DFT results

According to r2SCAN, a (100)-oriented surface of Rh3Pt7 (space group C2/m, #12) (film thickness 13.7 Å) has a surface formation energy of 2.26 J/m².

At the HSE12s level, a (010)-oriented surface of Hf2ZrCoCu2Al3 (space group Amm2, #38) (film thickness 11.1 Å) (remark: doubtful: it includes the strain energy of another functional's geometry) shows a surface formation energy of 2.01 J/m².

At the WC level, a (100)-oriented surface of ordered In0.5Ga0.5S (space group C2/c, #15) (film thickness 11.7 Å) shows a surface formation energy of 0.08 J/m².

According to PBEsol, a (11-20)-oriented surface of Ti3TaGa2C2 (space group P3m1, #156) (film thickness 4.6 Å) has a surface formation energy of 2.71 J/m².